{"compound": "Ti3RuZn2 intermetallic", "space_group": "No. 123", "method": "WC", "density of states within about 0.2 eV of the Fermi level [states/eV per atom]": 0.463}
{"compound": "MoP2", "space_group": "Cmc21", "system": "at 3 GPa", "method": "DFT (PBEsol)", "density of states within about 0.2 eV of the Fermi level [states/eV per atom]": 0.162}
{"compound": "lanthanum oxide (La4O3)", "space_group": "No. 139", "method": "DFT (PBEsol)", "density of states within about 0.2 eV of the Fermi level [states/eV per atom]": 0.706}
{"compound": "Sr6In2O", "space_group": "Fm-3m", "method": "WC", "density of states within about 0.2 eV of the Fermi level [states/eV per atom]": 1.199}